First-principles data

At the r²SCAN level, O_i near the a-ZrO$_{2}$/a-SiO$_{2}$ interface (0.8 Å into the amorphous ZrO2 from interface 1, bonded to 2 O at charge +2, bonded to 3 Zr at charge -2, Fermi level at the VBM of amorphous ZrO2, against O2 molecules) (remark: one site in one model; the defect moves or rebonds away from this site; not checked against measurements) shows a formation energy (q = 0) of 0.90 eV.
At the HISS level, interstitial H near the interface of orthorhombic Hf0.5Zr0.5O2(100) on amorphous SiO2 (6.4 Å into the amorphous SiO2 from interface 1, bonded to 1 O at charge +1, bonded to 1 Si at charge -1, Fermi level at the VBM of orthorhombic Hf0.5Zr0.5O2, against H2 molecules) (remark: one site in one model; the H stays a proton, with its electrons on the stack's own atoms; not checked against measurements) shows a formation energy (q = 0) of 2.39 eV.